DFT results

Zr3Ta3Al2C4 (space group P-3m1), N substituting for C (site 2 of 2), 25% N by DFT (LDA) → density of states within about 0.4 eV of the Fermi level 0.347 states/eV per atom
Be4ReGa (space group F-43m), Ge substituting for Ga, 1 in 8 by DFT-PBEsol → density of states within about 0.4 eV of the Fermi level 0.444 states/eV per atom
Hf$_{4}$CN$_{2}$ (space group I$\bar{4}$m2), tin-on-hafnium substitution (4-fold site), 1/20 substitution by r2SCAN+D3(BJ)-ATM → density of states within about 0.4 eV of the Fermi level 0.397 states/eV per atom
Ruddlesden–Popper Sr$_{3}$V$_{2}$O$_{7}$ by DFT (LDA) (remark: doubtful: the average over energy may be far from the value at the Fermi level itself, and can even change the other way) → density of states within about 0.4 eV of the Fermi level 0.301 states/eV per atom
IrNiCu (space group P3m1) by DFT-PBEsol → density of states within about 0.4 eV of the Fermi level 1.210 states/eV per atom, spin polarisation near the Fermi level -17.57 %, largest spin moment on one atom 0.465 μB
NiCuAl3 (space group P3m1), Co substituting for Ni, 1 in 6 by DFT-PBE → density of states within about 0.4 eV of the Fermi level 0.214 states/eV per atom
A15 Nb$_{3}$Ge (space group Pm$\bar{3}$n) by DFT-PBE (remark: doubtful) → density of states within about 0.4 eV of the Fermi level 1.056 states/eV per atom
Ta$_{3}$AlC$_{2}$ MAX phase, zinc-on-aluminum substitution, doped with 12.5% zinc by vdW-DF2 → density of states within about 0.4 eV of the Fermi level 0.227 states/eV per atom
Ba$_{3}$Au$_{2}$ (space group R$\bar{3}$) by DFT-PBEsol → density of states within about 0.4 eV of the Fermi level 0.844 states/eV per atom
VTaNbC$_{3}$ (space group P3m1), neutral interstitial carbon, cell size N$_{atoms}$ = 24 by MS2 → density of states within about 0.4 eV of the Fermi level 0.339 states/eV per atom
Hf$_{2}$Ti$_{2}$C$_{3}$N (space group R$\bar{3}$m), neutral titanium vacancy, cell size N$_{atoms}$ = 32 by r2SCAN+rVV10 (remark: doubtful) → density of states within about 0.4 eV of the Fermi level 0.248 states/eV per atom
BaPtSi3 (space group I4mm), Cs substituting for Ba, 1 in 5 by DFT-PBEsol → density of states within about 0.4 eV of the Fermi level 0.329 states/eV per atom